| Compound | Case | Theory | Remark | ⁶⁷Zn quadrupole coupling constant (C_Q) [MHz] |
|---|---|---|---|---|
| amorphous Ga-Zn mixed oxide with a molar Ga-to-Zn ratio of 1:2 | Zn atom (bonded to 4 O at 1.90 to 2.09 Å), melt-quench model no. 5, without defects | LAK on r²SCAN geometries | such values missed their lab check; a learned potential made the glass | 26.7 |